DFT results

DD-PBE0 on HSE06 geometries gives Au on Ga's site in zinc-blende GaAs (space group F-43m) (charge +1, spin 3/2, about C3v symmetry, nucleus: As with 4 Ga at 2.45 to 2.46 Å, 6.17 Å from the atom with the most spin, mean of 3 alike) (remark: the ground state is unsure) a quadrupole coupling eQVzz/h of ⁷⁵As of 8.64 MHz and a net spin on the atom (in its Voronoi cell) of 0.038 electrons.